Q: What does PBEsol give for a Cd_Al center in Li3Al2 [R-3m, no. 166] (under +1% of biaxial strain in the (0001) plane ({111} on the underlying cubic axes), 1 in 14)?
A: The substitution energy is -0.18 eV.

Task: estimate the PBE result for a C_N center (next to 3 Si) in ordered Ge1.5Si1.5N4 [R3, no. 146] (1 in 16) (remark: doubtful: it includes the strain energy of another functional's geometry).
Answer: substitution energy 2.46 eV

Task: estimate the PET-OMat-S (machine-learned potential) result for a W_Zr center in ZrCl3 (zirconium trichloride) [P63/mcm, no. 193] (1 in 6) (remark: doubtful: it includes the strain energy of another functional's geometry).
Answer: substitution energy 4.31 eV

Task: estimate the vdW-DF-C09 result for a Co_Ru center in skutterudite LaRu4P12 (1 in 8) (remark: doubtful: it includes the strain energy of another functional's geometry).
Answer: substitution energy -0.19 eV

Task: estimate the PBE result for a F_O center (site 1 of 2) in Ti3O [P-31c, no. 163] (1 in 12).
Answer: substitution energy 2.05 eV

Task: estimate the r²SCAN result for a Ga_Zn center in ordered Mg0.6Zn0.4O [R-3m, no. 166] (1 in 8).
Answer: substitution energy 1.46 eV

Task: estimate the rev-vdW-DF2 result for Cd substituting for Bi in Laves phase CsBi2 [Fd-3m] (1 in 16) (remark: doubtful: it includes the strain energy of another functional's geometry).
Answer: substitution energy 0.56 eV

Task: estimate the SevenNet-l3i5 (machine-learned potential) result for a Cu_Li center in stage-1 LiC6 (under -3% of biaxial strain in the (0001) plane, 1 in 6).
Answer: substitution energy 1.90 eV

Task: estimate the PET-OMAD-S (machine-learned potential) result for As substituting for Ge in GeSi4 [C2/m] (1 in 6).
Answer: substitution energy 0.41 eV

Q: What does PBE+D4 give for a P_S center (site 1 of 4) in CdZn2S2Te [P3m1, no. 156] (1 in 12) (remark: doubtful: it includes the strain energy of another functional's geometry)?
A: The substitution energy is 1.60 eV.

Q: What does r²SCAN give for a Si_P center in Zn2PBr [P3m1, no. 156] (1 in 9) (remark: doubtful)?
A: The substitution energy is 1.91 eV.

Q: What does rVV10 give for a Bi_Ge center in GeSb2STe3 [R3m, no. 160] (1 in 4)?
A: The substitution energy is 0.26 eV.

Task: estimate the PBE result for a Ga_Zn center in NaTl-type LiZn (1 in 16).
Answer: substitution energy -0.33 eV

Q: What does PET-OMat-S (machine-learned potential) give for a Hf_Y center in Mg2YB6 [P2/m, no. 10] (1 in 4)?
A: The substitution energy is -1.23 eV.

Q: What does r²SCAN give for Cd substituting for Ir in ThIr [Cmcm] (1 in 12)?
A: The substitution energy is 2.10 eV.

Q: What does rev-vdW-DF2 give for an Y_La center in LaBi2 [Cmce, no. 64] (1 in 8)?
A: The substitution energy is 0.52 eV.

Task: estimate the optB88-vdW result for a Hf_V center (3-fold site) in V5B2Si [Fmmm, no. 69] (1 in 20) (remark: doubtful: it includes the strain energy of another functional's geometry).
Answer: substitution energy 0.87 eV

Q: What does r2SCAN+rVV10 give for a Sn_Bi center (site 2 of 2) in YScPt2Bi2 [P-4m2, no. 115] (1 in 8)?
A: The substitution energy is -0.37 eV.

Task: estimate the r²SCAN result for a Sn_Zr center (6-fold site) in Zr4Ni2N [Fd-3m, no. 227] (1 in 16).
Answer: substitution energy -0.23 eV

Q: What does PBE give for a Ge_P center in InAlPSb [R3m, no. 160] (1 in 7) (remark: doubtful)?
A: The substitution energy is 1.25 eV.

Task: estimate the LDA result for a Te_S center in TaWSSe3 [P3m1, no. 156] (1 in 4) (remark: doubtful: it includes the strain energy of another functional's geometry).
Answer: substitution energy 1.52 eV

Q: What does PBE give for Sn substituting for Al in RuCoAl2 [Fm-3m] (1 in 16) (remark: doubtful: it includes the strain energy of another functional's geometry)?
A: The substitution energy is 1.99 eV.

Task: estimate the SevenNet-0 (machine-learned potential) result for a C_H center in fluorite-type niobium dihydride [Fm-3m, no. 225] (1 in 16).
Answer: substitution energy 0.98 eV

Task: estimate the LAK result for Sn substituting for P (site 2 of 5) in Ga4Al4P5As3 [Cm] (1 in 10) (remark: doubtful: it includes the strain energy of another functional's geometry).
Answer: substitution energy 2.98 eV

Q: What does PBEsol give for Te substituting for Sb (next to 2 Ga and 2 In) in In2GaSb3 [Cm] (1 in 15) (remark: doubtful)?
A: The substitution energy is -0.14 eV.

Q: What does PBE give for a Cd_Li center in ilmenite-type lithium niobate [R-3, no. 148] (1 in 8)?
A: The substitution energy is 3.65 eV.

Task: estimate the PET-OMat-S (machine-learned potential) result for a Hg_In center in corundum-type indium oxide [R-3c, no. 167] (1 in 12).
Answer: substitution energy 4.40 eV

Task: estimate the r²SCAN result for a Pb_Ti center in ordered TiSe0.5S0.5 [Imm2, no. 44] (1 in 16) (remark: doubtful: it includes the strain energy of another functional's geometry).
Answer: substitution energy 4.92 eV

Q: What does LDA give for substitutional vanadium on the Fe site in a sheet of FeCoO4 (1 in 6)?
A: The substitution energy is -3.55 eV.

Task: estimate the PET-OMat-S (machine-learned potential) result for a Ge_Si center in NaAlSi [P4/nmm, no. 129] (1 in 8).
Answer: substitution energy -0.31 eV

Task: estimate the PBEsol result for a Cd_Ga center (site 3 of 3) in ordered Ga0.5Al0.5As [P3m1, no. 156] (1 in 9).
Answer: substitution energy 1.10 eV

Task: estimate the PBE result for a Se_I center in AgI (silver iodide) [I4/mmm, no. 139] (under -0.8% of biaxial strain in the (001) plane, 1 in 16) (remark: doubtful: it includes the strain energy of another functional's geometry).
Answer: substitution energy 0.90 eV